| Compound | Case | Theory | Remark | Base-10 logarithm of the reaction probability per incident gas molecule at 300 °C, if not blocked by the layer |
|---|---|---|---|---|
| dissociation of adsorbed CH₃CH₂I into adsorbed C₂H₅ and I on Mo(110) with 2.3 preadsorbed Cp ligands per nm² | surface cell area 1.75 nm² | harmonic transition-state theory on RPBE//rev-vdW-DF2 | any barrier to entering the layer is left out | -5.2 |
| the reaction chd* → cyclo[CH2CHCHCHCHCH]* + H* on Rh(111) precovered with 3.0 PF3 per nm² | 1.01 nm² cell, chd: 1,3-cyclohexadiene | harmonic transition-state theory on RPBE//rev-vdW-DF2 | any barrier to entering the layer is left out; the saddle is mainly another motion than the bond's breaking; may be too fast, as any rise to the separated fragments isn't counted | -8.6 |
| the reaction HCOOH* → COOH* + H* on Ru(0001) precovered with 1.3 (Cp) per nm² | 1.59 nm² cell | harmonic transition-state theory on rev-vdW-DF2 | this method missed its lab check on clean surfaces' barriers; any barrier to entering the layer is left out | 0.0 |
| the reaction Ir(CH2CHCH2)(CO)3* → Ir(CH2CHCH2)(CO)2* + CO* on Ir(111) precovered with 5.6 CO per nm² | 1.61 nm² cell | harmonic transition-state theory on optB88-vdW//rev-vdW-DF2 | the same calculation in rev-vdW-DF2 missed its lab check on clean surfaces' barriers; the barrier may be far too high, as the path may not begin at the reactant's lowest pose; may be too fast, as any rise to the separated fragments isn't counted | 0.0 |
| reaction Si2Cl6* → 2 SiCl3* on Si-terminated tetragonal MoSi2(112) precovered with 3.0 (Cp) per nm² | surface cell area 1.65 nm² | harmonic transition-state theory on RPBE//rev-vdW-DF2 | the surface itself rearranges; the layer rearranges into a higher form than its reference, and a lower one may exist; the search may have missed a lower arrangement of the layer; DFT didn't follow the whole path; may be too fast, as any rise to the separated fragments isn't counted; further bonds break past the saddle | -40.5 |
| SiHCl₃* → SiHCl₂* + Cl* step on Si-terminated TaSi₂(10-12) at a CH₃ precoverage of 7.9 nm⁻² | surface cell area 1.53 nm² | harmonic transition-state theory on rev-vdW-DF2 | this method missed its lab check on clean surfaces' barriers; the layer has a lower arrangement that the search missed; the barrier may be too high, as the path starts above the reactants' lowest state; the surface itself rearranges; the layer rearranges into a higher form than its reference, and a lower one may exist; the barrier may be too low, as DFT didn't follow the whole path | -16.1 |